Computed values

pristine Ir(111) slab, band of the antisymmetric Ti-N stretch of N bonded to two C, Ir and Ti (mixed with the skeletal bend at N bonded to two C, Ir and Ti; one mode per cell) at the reacting site after the step Ti(NMe2)4 → Ti(NMe2)3* + NMe2*, cell area 1.0 nm² by DFT (PBEsol) (remark: such values missed their lab check in r2SCAN+rVV10; the product may have lower forms) => ν̃_harm 539 cm-1
HZO in Pc, no. 7, Si–N complex (Si_Hf–N_O), polar orthorhombic phase, Hf and Zr in alternate (001) planes, charge +3, at a 3-fold site of O, C1 symmetry, local vibrational mode: the 2nd highest of 2 by r2SCAN meta-GGA (remark: its lab check passed, but had no case like this) => ν_harm 843 cm-1, ω_harm (defect ²⁸Si → ³⁰Si) 834 cm-1, ω_harm (¹⁶O→¹⁸O, one O at 1.69 Å from defect Si) 827 cm-1
bixbyite yttrium(III) oxide, N–Hf complex (N_O–Hf_Y), charge 0, C1 symmetry, local vibrational mode: the only one by HSE06 at r²SCAN's lattice (remark: its lab check passed, but had no case like this) => ν_harm 709 cm-1
pristine W(110) slab, band of the antisymmetric deformation of CH3 bonded to Si and W (mixed with the umbrella of CH3 bonded to Si and W; the lower in wavenumber of 2 such; 2 modes per cell) at the reacting site after the step SiMe3(NMe2) → SiMe3* + NMe2*, cell area 1.1 nm² by r²SCAN+rVV10 (remark: such values missed their lab check in r2SCAN+rVV10; the product may have lower forms) => intensity-weighted centroid of the harmonic frequencies 1309 cm-1, harmonic frequency ω of the deuterated analog (D for H) 942 cm-1
cubic Sc2O3 in Ia-3, F on O's site next to N on O's site, charge 0, C1 symmetry, local vibrational mode: the only one, mainly a stretch of Sc-N by RPBE at r²SCAN's lattice (remark: its lab check passed, but had no case like this; may lie within the host's longitudinal optical band) => ν_harm 728 cm-1
(101) surface of α-cristobalite SiO2 with 4.9 Q³ silanols/nm², band of the O-H stretch of weakly hydrogen-bonded OH bonded to Si (2 modes per cell) at the reacting site after the step O-SiMe3* + HfCl4 → O-HfCl3* + SiMe3Cl (earlier: SiMe3(NMe2) binds at O-H and loses NMe2 as HNMe2), cell area 1.6 nm² by r²SCAN+rVV10 (remark: such values missed their lab check in r2SCAN+rVV10; the product may have lower forms) => intensity-weighted centroid of the harmonic frequencies 3777 cm-1, harmonic frequency ω of the deuterated analog (D for H) 2752 cm-1
ZrSiO4 in I41/amd, P on Si's site next to a vacancy of Zr, charge -1, C1 symmetry, local vibrational mode: the highest of 3 found about its light atoms, mainly a stretch of O-P by r2SCAN meta-GGA (remark: its lab check passed, but had no case like this) => ν_harm 1183 cm-1, ω_harm (¹⁶O→¹⁸O, one O at 1.50 Å from defect P) 1152 cm-1
pristine Rh(111) slab, band of the umbrella of CH3 bonded to Al (one mode per cell) at the reacting site before the step Cl* + AlMe2* → AlMe2Cl (earlier: AlMe2Cl monomer dissociates at its bond to Cl), cell area 1.0 nm² by DFT (PBEsol) (remark: such values missed their lab check in r2SCAN+rVV10) => ν̃_harm 1131 cm-1
otherwise H-covered Si(110), gain peak (mostly the antisymmetric B-H stretch of BH2 bonded to Ge) in the infrared difference spectrum (after less before, reacting groups only, field normal to the surface, 20 cm-1 line width) of the step BH3(g) → BH2* + H* (at two bonded surface atoms (bare Ge and bare Ge)), 1.3 nm² cell by r²SCAN+rVV10 (remark: the product may have lower forms) => ν̃_harm 2682 cm-1
4H-silicon carbide, Si-site Mg (Mg_Si), 4H polytype, charge 0, C3v symmetry, local vibrational mode: the highest of 3, mostly of atoms other than the defect's Mg, in a phonon gap by PBEsol at r²SCAN's lattice (remark: its lab check passed, but had no case like this) => harmonic vibrational frequency (96-site supercell, single k-point) 671 cm-1
gallium(III) arsenide, vacancy–Be complex (Vac_As–Be_Ga), charge 0, Cs symmetry, local vibrational mode: the 3rd highest of 3 by PBEsol at r²SCAN's lattice => harmonic vibrational frequency (64-site supercell, single k-point) 286 cm-1
OH-terminated α-Al2O3(0001) with 15.3 bridging OH nm⁻², band of the Al-O stretch of OH bonded to two Al (3 modes per cell) at the reacting site after the step O-H* + HfI4 → O-HfI3* + HI, cell area 1.4 nm² by DFT (PBEsol) (remark: such values missed their lab check in r2SCAN+rVV10; the product may have lower forms; less sure, as it couples to atoms that were held) => intensity-weighted centroid of the harmonic frequencies 666 cm-1
amorphous InGaZnO4 with a surface OH density of 6.9 nm⁻², band of the O-H stretch of hydrogen-bonded OH bonded to Hf and In (one mode per cell) at the reacting site before the step O-HfCl3* + H2O → O-HfCl2(OH)* + HCl (earlier: HfCl4 binds at O-H and loses Cl as HCl), cell area 1.2 nm² by r²SCAN+rVV10 (remark: such values missed their lab check in r2SCAN+rVV10; one small patch, and a learned potential made the glass; other bonds also changed, which the equation doesn't show) => ν̃_harm 2596 cm-1, harmonic frequency ω of the deuterated analog (D for H) 1899 cm-1
(0001)-oriented β-Si3N4 with 6.0 NH2 and 6.0 NH surface species per nm², band of the rock of CH2 bonded to two C (mixed with the bend of CH bonded to two C and Ru; the lower in wavenumber of 2 such; one mode per cell) at the reacting site after the step Ru(chd)(CO)3 → Ru(chd)(CO)2* + CO (chd = 1,3-cyclohexadiene), cell area 1.5 nm² by DFT (PBEsol) (remark: such values missed their lab check in r2SCAN+rVV10; the product may have lower forms) => ν̃_harm 779 cm-1
CuAu-I ordered InGaAs2, H–Sn complex (H_i–Sn_In), In and Ga in alternate (001) planes (the real alloy is mostly random), charge 0, Cs symmetry, local vibrational mode: the 3rd highest of 3, a bend or wag of H across its bond to Sn by PBEsol at r²SCAN's lattice => harmonic vibrational frequency (64-site supercell, single k-point) 607 cm-1
HfO2(-111) (monoclinic, hydroxylated, terminal OH 2.3/nm², bridging OH 2.3/nm²), band of the bend of OH bonded to two Hf (the higher in wavenumber of 2 such; one mode per cell) at the reacting site before the step O-MoF5* + H2O → O-MoF4(OH)* + HF (earlier: MoF6 binds at O-H and loses F as HF), cell area 1.3 nm² by rev-vdW-DF2 (remark: such values missed their lab check in r2SCAN+rVV10; other bonds also changed, which the equation doesn't show) => ν̃_harm 761 cm-1